Task: estimate the HSE06 ΔSCF on r2SCAN+rVV10 geometries result for a C atom (in C9H24HfN3; bonded to 3 H and N; C-N 1.45 Å; one of 2 alike) of reacted Hf(NEtMe)4 (split into C9H24HfN3 (on Al and N) and C3H8N (on Al)) on pristine AlN(10-10) (surface concentration Γ = 0.59 nm⁻²) (remark: its lab check passed, but had no case like this; other products may be lower).
Answer: C 1s core-level binding energy (CLBE, from the surface's pre-adsorption vacuum level, aligned to one measured peak) 290.94 eV

Q: What does r2SCAN ΔSCF on r2SCAN+rVV10 geometries give for a C atom (bonded to 3 H and C) of intact adsorbed EtCOOH on hydroxyl-covered monoclinic ZrO2(-111) with a bridging OH density of 4.5 × 10¹⁴ cm⁻² (surface concentration Γ = 0.75 nm⁻²) (remark: its lab check passed, but had no case like this; at best metastable, as a reacted form is lower; a bond of the surface opens)?
A: The C 1s core-level binding energy (CLBE, from the surface's pre-adsorption vacuum level, aligned to one measured peak) is 289.91 eV.

Q: What does PBEsol ΔSCF on r2SCAN+rVV10 geometries give for a C atom (in C4H10AlO; bonded to 3 H and C; one of 2 alike) of the adsorbed product of the step AlMe2(OiPr) → AlMe(OiPr)* + Me* on bare β-Si3N4(0001) (coverage 0.67 per nm²) (remark: its lab check passed, but had no case like this; the surface is metastable, as it has a lower form; the product may have lower forms)?
A: The C 1s core-level binding energy (CLBE, from the surface's pre-adsorption vacuum level, aligned to one measured peak) is 290.62 eV.

Q: What does PBEsol ΔSCF on r2SCAN+rVV10 geometries give for a C atom (bonded to 3 H and C) of intact adsorbed EtCOOH on (111) surface of iridium with 25% of its fcc hollows occupied by oxygen in a 2×2 superstructure (surface concentration Γ = 0.98 nm⁻²) (remark: its lab check passed, but had no case like this; at best metastable, as a reacted form is lower; the hole is probably overscreened in this small cell)?
A: The E_B(C 1s) (E_F = 0, calibrated to one experimental line) is 284.76 eV.